First-principles data

cubic diamond (carbon), C–Al complex (Cᵢ–Al_C), charge 0, spin 1/2, about C1 symmetry, nucleus: Al with 5 C at 1.79 to 2.24 Å, part of the defect, 4.11 Å from the atom with the most spin
functional: r²SCAN on HSE06 geometries
remark: the isotropic part lacks core polarization
²⁷Al isotropic hyperfine coupling constant: 1.60 MHz
axial part b of the aluminum-27 hyperfine interaction (A∥ = A_iso + 2b): 1.21 MHz